CH₂CCH₂_ad on N-term. ε-TaN(101̄1) | detailed balance with unit sticking on RPBE//rev-vdW-DF2 (remark: the same calculation in rev-vdW-DF2 missed its lab check on binding energies) | log10 of the desorption rate constant in s⁻¹ at 200 °C: -6.2 | log10 of the desorption rate constant in s⁻¹ at 300 °C: -2.0 | log10 of the desorption rate constant in s⁻¹ at 400 °C: 1.0
CO₂ on Mo(321) | detailed balance with unit sticking on RPBE//rev-vdW-DF2 (remark: the same calculation in rev-vdW-DF2 missed its lab check on binding energies) | log10 of the desorption rate constant in s⁻¹ at 200 °C: 5.0 | log10 of the desorption rate constant in s⁻¹ at 300 °C: 7.0 | log10 of the desorption rate constant in s⁻¹ at 400 °C: 8.3
Si₃H₈ adsorbate on PtSi(011) with Si termination, indexed with axes b < a < c | detailed balance with unit sticking on r²SCAN+rVV10//rev-vdW-DF2 (remark: the same calculation in rev-vdW-DF2 missed its lab check on binding energies) | log10 of the desorption rate constant in s⁻¹ at 200 °C: 11.5 | log10 of the desorption rate constant in s⁻¹ at 300 °C: 12.3 | log10 of the desorption rate constant in s⁻¹ at 400 °C: 12.8
CH₃F* on NiSi(010) (Ni/Si termination, cell with b < a < c) | detailed balance with unit sticking on rev-vdW-DF2 (remark: this method missed its lab check on binding energies) | log10 of the desorption rate constant in s⁻¹ at 200 °C: 12.4 | log10 of the desorption rate constant in s⁻¹ at 300 °C: 12.6 | log10 of the desorption rate constant in s⁻¹ at 400 °C: 12.7
AlH₂F/γ-TiAl(110) (Al-terminated) | detailed balance with unit sticking on r²SCAN+rVV10//rev-vdW-DF2 (remark: the same calculation in rev-vdW-DF2 missed its lab check on binding energies; a bond is so stretched that an adsorbate may be little more than its pieces; the slab's lower magnetic state isn't used) | log10 of the desorption rate constant in s⁻¹ at 200 °C: -6.5 | log10 of the desorption rate constant in s⁻¹ at 300 °C: -2.5 | log10 of the desorption rate constant in s⁻¹ at 400 °C: 0.3
CH3NH2 adsorbed on Si-terminated C54-TiSi2(111) | detailed balance with unit sticking on r²SCAN+rVV10//rev-vdW-DF2 (remark: the same calculation in rev-vdW-DF2 missed its lab check on binding energies) | log10 of the desorption rate constant in s⁻¹ at 200 °C: 8.0 | log10 of the desorption rate constant in s⁻¹ at 300 °C: 9.5 | log10 of the desorption rate constant in s⁻¹ at 400 °C: 10.5
adsorbed SiCl₄ on Si-terminated NbSi₂(101̄2) | detailed balance with unit sticking on r²SCAN+rVV10//rev-vdW-DF2 (remark: the same calculation in rev-vdW-DF2 missed its lab check on binding energies) | log10 of the desorption rate constant in s⁻¹ at 200 °C: 11.9 | log10 of the desorption rate constant in s⁻¹ at 300 °C: 12.5 | log10 of the desorption rate constant in s⁻¹ at 400 °C: 12.8
surface-bound Ta[N(CH₃)₂]5 on TaSi₂(101̄2) with silicon termination | detailed balance with unit sticking on optB88-vdW//rev-vdW-DF2 (remark: the same calculation in rev-vdW-DF2 missed its lab check on binding energies) | log10 of the desorption rate constant in s⁻¹ at 200 °C: 6.4 | log10 of the desorption rate constant in s⁻¹ at 300 °C: 8.4 | log10 of the desorption rate constant in s⁻¹ at 400 °C: 9.8
surface-bound Ti[CH₃CH(CH₃)O]4 on Al₃Ti(110) with aluminum termination | detailed balance with unit sticking on rev-vdW-DF2 (remark: this method missed its lab check on binding energies) | log10 of the desorption rate constant in s⁻¹ at 200 °C: -10.1 | log10 of the desorption rate constant in s⁻¹ at 300 °C: -4.3 | log10 of the desorption rate constant in s⁻¹ at 400 °C: -0.2
adsorbed CH₃CHCHC(CH₃)O on Si-terminated CoSi₂(111) | detailed balance with unit sticking on rev-vdW-DF2 (remark: this method missed its lab check on binding energies) | log10 of the desorption rate constant in s⁻¹ at 200 °C: 2.3 | log10 of the desorption rate constant in s⁻¹ at 300 °C: 5.3 | log10 of the desorption rate constant in s⁻¹ at 400 °C: 7.3
adsorbed AlH₂I on Al-terminated RuAl(100) | detailed balance with unit sticking on r²SCAN+rVV10//rev-vdW-DF2 (remark: the same calculation in rev-vdW-DF2 missed its lab check on binding energies) | log10 of the desorption rate constant in s⁻¹ at 200 °C: -11.9 | log10 of the desorption rate constant in s⁻¹ at 300 °C: -6.7 | log10 of the desorption rate constant in s⁻¹ at 400 °C: -3.1
CO₂ surface species on an WSi₂(112) slab (tetragonal, Si-terminated) | detailed balance with unit sticking on r²SCAN+rVV10//rev-vdW-DF2 (remark: the same calculation in rev-vdW-DF2 missed its lab check on binding energies) | log10 of the desorption rate constant in s⁻¹ at 200 °C: 5.1 | log10 of the desorption rate constant in s⁻¹ at 300 °C: 7.1 | log10 of the desorption rate constant in s⁻¹ at 400 °C: 8.5
cyclo[CH2CH2CH2CHCH] adsorbed on Al/Ir-terminated IrAl(110) | detailed balance with unit sticking on r²SCAN+rVV10//rev-vdW-DF2 (remark: the same calculation in rev-vdW-DF2 missed its lab check on binding energies) | log10 of the desorption rate constant in s⁻¹ at 200 °C: 0.9 | log10 of the desorption rate constant in s⁻¹ at 300 °C: 3.9 | log10 of the desorption rate constant in s⁻¹ at 400 °C: 5.9
cyclo-C(CHCH₃)CHCHCHCH adsorbed on the Al/Ni-terminated NiAl(110) surface | detailed balance with unit sticking on r²SCAN+rVV10//rev-vdW-DF2 (remark: the same calculation in rev-vdW-DF2 missed its lab check on binding energies) | log10 of the desorption rate constant in s⁻¹ at 200 °C: 1.7 | log10 of the desorption rate constant in s⁻¹ at 300 °C: 4.6 | log10 of the desorption rate constant in s⁻¹ at 400 °C: 6.7
MoO₂Cl adsorbed on tetragonal MoSi₂(110) with mixed Mo/Si termination | detailed balance with unit sticking on rev-vdW-DF2 (remark: this method missed its lab check on binding energies) | log10 of the desorption rate constant in s⁻¹ at 200 °C: -28.2 | log10 of the desorption rate constant in s⁻¹ at 300 °C: -20.1 | log10 of the desorption rate constant in s⁻¹ at 400 °C: -14.4
AlCl₂F on the mixed aluminum/rhodium-terminated RhAl (110) surface | detailed balance with unit sticking on r²SCAN+rVV10//rev-vdW-DF2 (remark: the same calculation in rev-vdW-DF2 missed its lab check on binding energies; some starts fell apart, so it may be short-lived) | log10 of the desorption rate constant in s⁻¹ at 200 °C: -6.6 | log10 of the desorption rate constant in s⁻¹ at 300 °C: -2.5 | log10 of the desorption rate constant in s⁻¹ at 400 °C: 0.3